Simulation summary

| compound | case | theory | remark | result |
|---|---|---|---|---|
| gaseous CuCp(NMe3) | name: (cyclopentadienyl)(trimethylamine)copper | binary-encounter-Bethe (BEB) theory on Hartree-Fock orbitals with an ωB97M-V threshold | not checked against measurements; its ionization threshold is unsure; Hartree-Fock's electronic state may differ from DFT's | peak total electron-impact ionization cross section 24.3 Å²; electron energy at the peak of the ionization cross section 82 eV |
| cubic BAs | Ti atom occupying a B lattice site, charge 0, spin moment 1 μB, Ti off-site after relaxation, vacancy–interstitial-like geometry | PBEsol | its small supercell probably lowers the symmetry; rough, as its electronic state depends on the k-points | distance from Ti to B (the nearest B among the neighbors of Ti and of its starting site) 2.16 Å; distance from Ti to B (the 2nd nearest B among the neighbors of Ti and of its starting site) 2.17 Å; distance from Ti to B (the 3rd nearest B among the neighbors of Ti and of its starting site) 2.19 Å; distance from Ti to As (the nearest As among the neighbors of Ti and of its starting site) 2.40 Å; distance from Ti to As (the 2nd nearest As among the neighbors of Ti and of its starting site) 2.41 Å; distance from Ti to As (the 3rd nearest As among the neighbors of Ti and of its starting site) 2.43 Å |
| gas-phase reaction CF3I → CF3 + I | - | a collision-limit estimate on CCSD(T)//PBE0-D3(BJ) | not checked against measurements | log10 of an upper bound on the high-pressure rate constant in s⁻¹ (200 °C) -7.4; log10 of an upper bound on the high-pressure rate constant in s⁻¹ (300 °C) -3.2; log10 of an upper bound on the high-pressure rate constant in s⁻¹ (400 °C) -0.2 |
| reaction MoH2Cp2* → MoHCp2* + H* on Mo(110) precovered with 4.6 H per nm² | supercell area of 1.75 nm² | harmonic transition-state theory on r²SCAN+rVV10//rev-vdW-DF2 | the same calculation in rev-vdW-DF2 missed its lab check on clean surfaces' barriers; may be too fast, as any rise to the separated fragments isn't counted | log10 of the forward rate constant in s⁻¹ (200 °C) 10.2; log10 of the forward rate constant in s⁻¹ (300 °C) 10.8; log10 of the forward rate constant in s⁻¹ (400 °C) 11.2; log10 of the reaction probability per collision from the gas (300 °C, if the layer doesn't block it) 0.0 |